First-principles data

Q: What does PBEsol on HSE06 geometries give for phosphorus at the nitrogen position in wurtzite GaN (charge +1, spin 1/2, about C1 symmetry, nucleus: Ga with 3 N at 1.93 Å and 1 P at 2.23 Å, 2.23 Å from the atom with the most spin) (remark: the isotropic part lacks core polarization)?
A: The Fermi contact term for ⁶⁹Ga is -26.9 MHz and the ⁶⁹Ga anisotropic hyperfine parameter b (A∥ = a + 2b) is -1.51 MHz.